At the DFT (r2SCAN) level, rhombohedral ordered GeTe₀.₅Se₀.₅(10-17) surface [R-3m, rhombohedral] (remark: perhaps lowered by a distortion) shows an E_surf of 0.2 J m-2.

According to r2SCAN+rVV10, monoclinic AsSe₂(001) surface [C2, monoclinic] has an E_surf of 0.2 J m-2.

At the r2SCAN+rVV10 level, tetragonal barium calcium tungstate(001) surface [I4/m, tetragonal] shows an E_surf of 1.3 J m-2.

At the DFT (r2SCAN) level, hexagonal Y₃CuAl₃Si₂(21-31) surface [P-62m, hexagonal] shows an E_surf of 1.4 J m-2.

According to DFT (r2SCAN), the (11-1) surface of Ca2Pt2In [C2/c] has an E_surf of 0.9 J m-2.

According to DFT (r2SCAN), the (102) surface of Sr2Au3As [Fmmm] has an E_surf of 0.6 J m-2.

At the DFT (r2SCAN) level, rhombohedral Ca₃SiN₃(01-12) surface [R-3, rhombohedral] shows an E_surf of 1.0 J m-2.

At the DFT (r2SCAN) level, the (111) surface of A15 Nb3Al [Pm-3n] shows an E_surf of 2.2 J m-2.

According to DFT (r2SCAN), the (201) surface of Ti6TlBi [Pm-3] has an E_surf of 1.5 J m-2.

At the DFT (r2SCAN) level, tetragonal ordered CuIn₀.₅Al₀.₅S₂(102) surface [I-4, tetragonal] shows an E_surf of 0.6 J m-2.

According to DFT (r2SCAN), the (211) surface of Cu4AgSn [F-43m] has an E_surf of 1.2 J m-2.

At the DFT (r2SCAN) level, the (001) surface of SrZn2Sb2 [I4/mmm] shows an E_surf of 0.3 J m-2.

According to r2SCAN+rVV10, monoclinic Ag₂In₂GeS₆(010) surface [Cc, monoclinic] has an E_surf of 0.6 J m-2.

According to DFT (r2SCAN), orthorhombic YRh₄Ge₂(011) surface [Pnma, orthorhombic] has an E_surf of 1.7 J m-2.

At the DFT (r2SCAN) level, orthorhombic Ra₂Si(102) surface [Pnma, orthorhombic] shows an E_surf of 0.5 J m-2.

According to DFT (r2SCAN), orthorhombic Sc₂SnTe₄(101) surface [Pnma, orthorhombic] (remark: may be polar) has an E_surf of 0.4 J m-2.